LAK run on GaAlAs2 (Cm, #8), under uniaxial strain of +1.5% in the [100] direction finished: computed smallest direct gap = 1.919 eV
HSE06@PBE run on Cs5NaSe3 (P-62m, #189) finished: computed smallest direct gap = 2.067 eV
HSEsol run on barium tin tetrafluoride (P21, #4) finished: computed smallest direct gap = 5.311 eV
PBEsol run on orthorhombic perovskite barium metatitanate, biaxial ε∥ = -1%, (100) plane finished: computed smallest direct gap = 2.262 eV [experimental value: unstrained BaTiO3 (P4mm): smallest direct gap 3.05 eV (298 K, optical absorption)]
HSE06@PBE run on vacancy-ordered double perovskite Rb2SeBr6 finished: computed smallest direct gap = 2.867 eV
r2SCAN run on LaAlTa2O8 (C2, #5), biaxial ε∥ = +2%, (100) plane finished: computed smallest direct gap = 3.973 eV
PBE0@PBE run on diboron trioxide (R-3c, #167), biaxial ε∥ = +1%, (0001) plane finished: computed smallest direct gap = 7.529 eV
HSE06@PBE run on cubic BaZrO3 (Pm-3m), started as P4mm finished: computed smallest direct gap = 5.234 eV [experimental value: smallest direct gap 5.3 eV (cubic perovskite, Gamma-Gamma)]
GW (G0W0@PBE) run on cubic strontium titanium trioxide (Pm-3m, #221), under uniaxial strain of +2% in the [001] direction finished: computed smallest direct gap = 3.536 eV [experimental value: unstrained SrTiO3 (cubic perovskite, Pm-3m): smallest direct gap 3.75 eV (Γ-Γ)]
LDA run on SnBeS2 (Cm) finished: computed smallest direct gap = 2.101 eV
r2SCANh run on RbNaTiF6 (F-43m, #216) finished: computed smallest direct gap = 6.388 eV
HSE06@PBE run on Au2AsPO8 (C2), +0.5% biaxial strain in the (001) plane finished: computed smallest direct gap = 3.519 eV
PBE0@PBE run on HgZn7Te8 (Pm, #6), (010) biaxial strain, ε∥ = +3%, ε⊥ = 0 finished: computed smallest direct gap = 1.960 eV
PBE0@PBE run on alpha-platinic oxide (P-3m1, #164), (0001) biaxial strain, ε∥ = +3.6%, ε⊥ = 0 finished: computed smallest direct gap = 3.909 eV
WC run on K2NaCl3 (I4/mmm, #139) finished: computed smallest direct gap = 4.817 eV
PBE run on CuAu-ordered AlInAs2 (P-4m2, #115), under uniaxial strain of +0.8% in the [110] direction finished: computed smallest direct gap = 0.676 eV